When Zn4HgSe2Te3 (R3m, rhombohedral) (under uniaxial strain of +2.4% in the [11-20] direction, other dimensions fixed) is calculated with PET-OMat-S+D3(BJ) (machine-learned potential) (remark: without LO-TO splitting), the highest zone-center phonon is 211 cm-1.
We ran DFT-r2SCAN on Sn2HfGeO8 (Cmm2, orthorhombic) and found that its formation energy is -2.34 eV/atom.
When WTi4 (R-3m, rhombohedral) is calculated with optB88-vdW, the formation energy is 0.01 eV/atom.
We ran DFT-r2SCAN on 1T-HfSe2 and found that its computed band gap is 0.81 eV. Measurements on it find a band gap of 1.1 eV.
We ran DD-PBE0 on AlTlF4 (P4/mmm, tetragonal) and found that its computed smallest direct gap is 7.231 eV.
We ran DFT (LDA) on SnIn2GeTe6 (P31m, trigonal) and found that its formation energy is -0.17 eV/atom.
When NbLuN2 (P6_3/mmc, hexagonal) is calculated with rev-vdW-DF2 (remark: doubtful: it includes the strain energy of another functional's geometry), the formation energy is -1.81 eV/atom.
We ran MACE-MPA-0 (machine-learned potential) on Mg2STe (I-42d, tetragonal) and found that its formation energy is -1.14 eV/atom.
When La3CAs (Pm-3m) is calculated with DFT-r2SCAN, the formation energy is -0.64 eV/atom.
We ran DFT-PBEsol on AlGa2NAs2 (Imm2) (+2.25% uniaxial strain along [100]) and found that its lowest optical phonon at the zone centre (negative if imaginary) is 65.20 cm⁻¹.
When AgLuFr2Br6 (Fm-3m, cubic) (uniaxial [110] strain of +1.5%) is calculated with DFT-PBEsol (remark: without LO-TO splitting), the highest zone-center phonon is 183 cm-1.
When Y2La2Ge2O (I4/mmm, tetragonal) is calculated with r2SCAN-L, the computed band gap is 0.00 eV.
We ran GAM on Ta2TiZrGe2 (I4mm, tetragonal) and found that its density of states within about 0.4 eV of the Fermi level is 0.539 states/eV per atom.
We ran DFT-PBEsol on Ni8Pd3Co (C2/m, monoclinic) and found that its density of states within about 0.4 eV of the Fermi level is 1.441 states/eV per atom, its spin polarisation near the Fermi level is -64.94 %, its shear modulus (Hill average) is 94.54 GPa, its Young's modulus (Hill average) is 248.1 GPa, its highest zone-centre vibration of the computed cell is 299.5 cm⁻¹ and its largest spin moment on one atom is 1.909 μB.
When AuSc3O6 (P-1, triclinic) is calculated with DFT-r2SCAN, the lattice constant a is 3.272 Å, the lattice constant b is 5.285 Å, the lattice constant c is 6.784 Å, the density is 6.198 g/cm³, the mean distance to the nearest neighbour is 2.029 Å and the mean distance from Sc to its 6 nearest neighbours is 2.148 Å.
We ran AM05 on Nb2Ir3Pt3 (Fmmm) and found that its volume is 15.0 Å³/atom.